Computed values

C$_{10}$H$_8$Cl$_2$N$_8$Zn [#9]
functional: r2SCAN+rVV10 shifted to the HSE06 gap
long-wavelength index of refraction: 1.79
electronic part of the relative permittivity (ε$_{el}$): 3.19
RI at 589 nm: 1.83
Δn(λ → ∞): 0.234
birefringence value (Δn) at λ = 589 nm: 0.257
Abbe value: 26

ordered BaIn$_{0.75}$Ga$_{0.25}$ [#25]
functional: r²SCAN
net spin moment: 0.00 μB/atom